Calculated properties

a-In–Ga–Zn–O with cation ratio In:Ga:Zn = 4:1:1, O atom (bonded to 3 In; 3.50 Å from the defect) at an O vacancy (charge 0; the missing O was bonded to 2 In and 1 Ga; nearest metals In at 1.6 Å, In at 1.8 Å, Ga at 2.8 Å, In at 3.2 Å and In at 3.9 Å) | r²SCAN (remark: not checked against measurements; a learned potential made the glass; includes a lasting rearrangement of the glass; with the core hole its sign may differ) | initial-state contribution to the O 1s binding energy shift from the average over O atoms in the defect-free film -0.66 eV | initial-state contribution to the O 1s binding energy shift, referenced to the same atom with no defect present -0.19 eV
Pca2_1 Hf₀.₅Zr₀.₅O₂:Sn with 6.25% Sn on the cation sublattice and 3.12% uncompensated O vacancies on the O sublattice, stress-free, one quasi-random Hf15Zr15Sn2O62 cell | r2SCAN+rVV10 | average dynamical charge of Sn, Born (transverse) 3.40 e | average dynamical charge of Hf, Born (transverse) 5.27 e | average dynamical charge of Zr, Born (transverse) 5.35 e | average dynamical charge of O, Born (transverse) -2.68 e
amorphous In-Ga-Zn oxide (In:Ga:Zn = 4:2:3), O atom (bonded to 4 In at 2.19 to 2.29 Å), defect-free, quenched sample 1 | HSE06 on r2SCAN geometries (remark: such values missed their lab check; a learned potential made the glass) | ¹⁷O quadrupolar coupling constant C_Q 1.98 MHz
H-capped silicon (100)-(2×1) surface, one H on each atom of the dimers, reaction butanal → C4H8O(H)* (in which the surface's Si-H bond parts, with what it took from the surface in brackets), 1.18 nm² cell | HSE06-D3(BJ)//r2SCAN+rVV10 (remark: r2SCAN+rVV10 missed its lab check on barriers) | E_a from the adsorbed state 1.23 eV | E_TS relative to the separated reactants 0.83 eV